r²SCAN+rVV10 and r²SCAN run on MgHgSe2 (space group I-42d) (remark: signs depend on the cell's orientation) finished: piezoelectric tensor component e14 = 0.28 C m⁻², piezoelectric tensor component e36 = 0.29 C m⁻²
r²SCAN and PBEsol+U run on AgAlCr4S8 (space group F-43m) (remark: signs depend on the cell's orientation) finished: piezoelectric tensor component e14 = -0.12 C m⁻²
DFT-r2SCAN run on AgCd2GaS4 (space group I-42m) (remark: signs depend on the cell's orientation) finished: piezoelectric tensor component e14 = -0.34 C m⁻², piezoelectric tensor component e36 = -0.21 C m⁻²
DFT-r2SCAN run on Ca2AsPO7 (space group Cm) (remark: signs depend on the cell's orientation) finished: piezoelectric tensor component e31 = -0.19 C m⁻², piezoelectric tensor component e32 = -0.06 C m⁻², piezoelectric tensor component e33 = -0.19 C m⁻², piezoelectric tensor component e35 = 0.02 C m⁻²
DFT-r2SCAN run on Ta3AsP6O24 (space group R3) (remark: signs depend on the cell's orientation) finished: piezoelectric tensor component e11 = -0.69 C m⁻², piezoelectric tensor component e14 = 0.22 C m⁻², piezoelectric tensor component e15 = -0.26 C m⁻², piezoelectric tensor component e22 = -0.58 C m⁻², piezoelectric tensor component e31 = -0.11 C m⁻², piezoelectric tensor component e33 = 0.16 C m⁻²
DFT-r2SCAN run on Ga2Se2S (space group Cc) (remark: signs depend on the cell's orientation) finished: piezoelectric tensor component e11 = 0.17 C m⁻², piezoelectric tensor component e12 = 0.04 C m⁻², piezoelectric tensor component e13 = -0.06 C m⁻², piezoelectric tensor component e15 = 0.07 C m⁻², piezoelectric tensor component e24 = 0.09 C m⁻², piezoelectric tensor component e26 = 0.05 C m⁻²
r²SCAN+rVV10 and r²SCAN run on Sr2ZnAsP (space group Cmc21) (remark: signs depend on the cell's orientation) finished: piezoelectric tensor component e15 = -0.10 C m⁻², piezoelectric tensor component e24 = -0.68 C m⁻², piezoelectric tensor component e31 = 0.07 C m⁻², piezoelectric tensor component e32 = -1.52 C m⁻², piezoelectric tensor component e33 = 0.96 C m⁻²
r²SCAN+U and HSE06 run on Ca4Al3CrSiBO14 (space group P1) (remark: signs depend on the cell's orientation) finished: piezoelectric tensor component e11 = -0.12 C m⁻², piezoelectric tensor component e12 = -0.17 C m⁻², piezoelectric tensor component e13 = -0.19 C m⁻², piezoelectric tensor component e14 = -0.12 C m⁻², piezoelectric tensor component e15 = -0.20 C m⁻², piezoelectric tensor component e16 = 0.03 C m⁻²
r²SCAN and HSE06 run on Gd5Y11O24 (space group P1) (remark: signs depend on the cell's orientation) finished: piezoelectric tensor component e31 = 0.00 C m⁻², piezoelectric tensor component e32 = 0.00 C m⁻², piezoelectric tensor component e33 = 0.00 C m⁻², piezoelectric tensor component e34 = -0.01 C m⁻², piezoelectric tensor component e35 = 0.00 C m⁻², piezoelectric tensor component e36 = 0.00 C m⁻²
DFT-r2SCAN run on HfAuAl (space group F-43m) (remark: signs depend on the cell's orientation) finished: piezoelectric tensor component e14 = 0.68 C m⁻²
r²SCAN+U and HSE06 run on VOF (space group P21) (remark: signs depend on the cell's orientation) finished: piezoelectric tensor component e34 = -0.80 C m⁻², piezoelectric tensor component e36 = -0.10 C m⁻²
DFT-r2SCAN run on Zn2GeSiN4 (space group I-4) (remark: signs depend on the cell's orientation) finished: piezoelectric tensor component e14 = 0.44 C m⁻², piezoelectric tensor component e15 = -0.01 C m⁻², piezoelectric tensor component e31 = -0.03 C m⁻², piezoelectric tensor component e36 = 0.33 C m⁻²
DFT-r2SCAN run on ZnAlON (space group Pca21) (remark: signs depend on the cell's orientation) finished: piezoelectric tensor component e15 = 0.66 C m⁻², piezoelectric tensor component e24 = 0.24 C m⁻², piezoelectric tensor component e31 = 0.34 C m⁻², piezoelectric tensor component e32 = -0.10 C m⁻², piezoelectric tensor component e33 = -0.81 C m⁻²
DFT-r2SCAN run on Cu2CdSiSe3S (space group Cm) (remark: signs depend on the cell's orientation) finished: piezoelectric tensor component e11 = 0.01 C m⁻², piezoelectric tensor component e12 = 0.03 C m⁻², piezoelectric tensor component e13 = 0.02 C m⁻², piezoelectric tensor component e15 = -0.20 C m⁻², piezoelectric tensor component e24 = 0.23 C m⁻², piezoelectric tensor component e26 = 0.02 C m⁻²
DFT-r2SCAN run on BaMgO2 (space group P3121) (remark: signs depend on the cell's orientation) finished: piezoelectric tensor component e11 = 0.62 C m⁻², piezoelectric tensor component e14 = 0.20 C m⁻²
r²SCAN+rVV10 and r²SCAN run on In2Se2S (space group I41md) (remark: signs depend on the cell's orientation) finished: piezoelectric tensor component e15 = -0.14 C m⁻², piezoelectric tensor component e31 = -0.16 C m⁻², piezoelectric tensor component e33 = 0.09 C m⁻²
r²SCAN+U and HSE06 run on Ti2O2F3 (space group Cc) (remark: signs depend on the cell's orientation) finished: piezoelectric tensor component e11 = 0.06 C m⁻², piezoelectric tensor component e12 = 0.12 C m⁻², piezoelectric tensor component e13 = 0.00 C m⁻², piezoelectric tensor component e15 = -0.25 C m⁻², piezoelectric tensor component e24 = -0.76 C m⁻², piezoelectric tensor component e26 = 0.35 C m⁻²
r²SCAN and HSE06 run on wurtz-stannite Cu2FeSiS4 (remark: signs depend on the cell's orientation) finished: piezoelectric tensor component e15 = 0.01 C m⁻², piezoelectric tensor component e24 = -0.07 C m⁻², piezoelectric tensor component e31 = -0.16 C m⁻², piezoelectric tensor component e32 = -0.10 C m⁻², piezoelectric tensor component e33 = 0.23 C m⁻²
DFT-r2SCAN run on La3InS6 (space group P21212) (remark: signs depend on the cell's orientation) finished: piezoelectric tensor component e14 = -0.14 C m⁻², piezoelectric tensor component e25 = -0.11 C m⁻², piezoelectric tensor component e36 = -0.32 C m⁻²
r²SCAN and HSE06 run on KVP2S7 (space group C2) (remark: signs depend on the cell's orientation) finished: piezoelectric tensor component e34 = -0.05 C m⁻², piezoelectric tensor component e36 = 0.24 C m⁻²
r²SCAN+U and HSE06 run on SrVMoO6 (space group P1) (remark: signs depend on the cell's orientation) finished: piezoelectric tensor component e11 = -0.08 C m⁻², piezoelectric tensor component e12 = -0.15 C m⁻², piezoelectric tensor component e13 = -0.33 C m⁻², piezoelectric tensor component e14 = -0.11 C m⁻², piezoelectric tensor component e15 = 0.13 C m⁻², piezoelectric tensor component e16 = -0.20 C m⁻²
r²SCAN+rVV10 and r²SCAN run on MgGa2Te3Se (space group P1) (remark: signs depend on the cell's orientation) finished: piezoelectric tensor component e21 = -0.03 C m⁻², piezoelectric tensor component e22 = 0.04 C m⁻², piezoelectric tensor component e23 = 0.01 C m⁻², piezoelectric tensor component e24 = 0.00 C m⁻², piezoelectric tensor component e25 = -0.08 C m⁻², piezoelectric tensor component e26 = 0.00 C m⁻²
r²SCAN+rVV10 and r²SCAN run on Bi4Te3Se3 (space group Cm) (remark: signs depend on the cell's orientation) finished: piezoelectric tensor component e11 = 0.20 C m⁻², piezoelectric tensor component e12 = 0.08 C m⁻², piezoelectric tensor component e13 = 0.05 C m⁻², piezoelectric tensor component e15 = 0.01 C m⁻², piezoelectric tensor component e24 = -0.10 C m⁻², piezoelectric tensor component e26 = 0.12 C m⁻²
r²SCAN and HSE06 run on CuMg2TeO6 (space group P1) (remark: signs depend on the cell's orientation) finished: piezoelectric tensor component e11 = 0.26 C m⁻², piezoelectric tensor component e12 = 0.03 C m⁻², piezoelectric tensor component e13 = 0.13 C m⁻², piezoelectric tensor component e14 = -0.19 C m⁻², piezoelectric tensor component e15 = 0.00 C m⁻², piezoelectric tensor component e16 = -0.15 C m⁻²
DFT-r2SCAN run on Cu2CdSiTe2S2 (space group Fmm2) (remark: signs depend on the cell's orientation) finished: piezoelectric tensor component e15 = -0.18 C m⁻², piezoelectric tensor component e24 = 0.21 C m⁻², piezoelectric tensor component e31 = -0.01 C m⁻², piezoelectric tensor component e32 = 0.09 C m⁻², piezoelectric tensor component e33 = 0.21 C m⁻²
DFT-r2SCAN run on chalcopyrite CuBSe2 (space group I-42d) (remark: signs depend on the cell's orientation) finished: piezoelectric tensor component e14 = -0.04 C m⁻², piezoelectric tensor component e36 = -0.24 C m⁻²
DFT-r2SCAN run on Ba2BiO4 (space group C2) (remark: signs depend on the cell's orientation) finished: piezoelectric tensor component e14 = 0.07 C m⁻², piezoelectric tensor component e16 = -0.06 C m⁻², piezoelectric tensor component e21 = 0.01 C m⁻², piezoelectric tensor component e22 = -0.20 C m⁻², piezoelectric tensor component e23 = -0.01 C m⁻², piezoelectric tensor component e25 = -0.02 C m⁻²
DFT-r2SCAN run on Sr6Bi2O11 (space group P1) (remark: signs depend on the cell's orientation) finished: piezoelectric tensor component e11 = 0.00 C m⁻², piezoelectric tensor component e12 = -0.02 C m⁻², piezoelectric tensor component e13 = 0.01 C m⁻², piezoelectric tensor component e14 = -0.08 C m⁻², piezoelectric tensor component e15 = 0.00 C m⁻², piezoelectric tensor component e16 = -0.09 C m⁻²
DFT-r2SCAN run on ZrRhAs (space group F-43m) (remark: signs depend on the cell's orientation) finished: piezoelectric tensor component e14 = 0.10 C m⁻²
DFT-r2SCAN run on Ag2CdGeS4 (space group Pna21) (remark: signs depend on the cell's orientation) finished: piezoelectric tensor component e15 = 0.20 C m⁻², piezoelectric tensor component e24 = 0.20 C m⁻², piezoelectric tensor component e31 = 0.27 C m⁻², piezoelectric tensor component e32 = 0.23 C m⁻², piezoelectric tensor component e33 = -0.41 C m⁻²
DFT-r2SCAN run on Mg2Si2As3P (space group C2) (remark: signs depend on the cell's orientation) finished: piezoelectric tensor component e14 = 0.14 C m⁻², piezoelectric tensor component e16 = -0.15 C m⁻², piezoelectric tensor component e21 = -0.08 C m⁻², piezoelectric tensor component e22 = 0.00 C m⁻², piezoelectric tensor component e23 = 0.11 C m⁻², piezoelectric tensor component e25 = 0.05 C m⁻²
DFT-r2SCAN run on CuAu2PS4 (space group P1) (remark: signs depend on the cell's orientation) finished: piezoelectric tensor component e31 = 0.11 C m⁻², piezoelectric tensor component e32 = 0.20 C m⁻², piezoelectric tensor component e33 = 0.10 C m⁻², piezoelectric tensor component e34 = 0.22 C m⁻², piezoelectric tensor component e35 = 0.04 C m⁻², piezoelectric tensor component e36 = -0.10 C m⁻²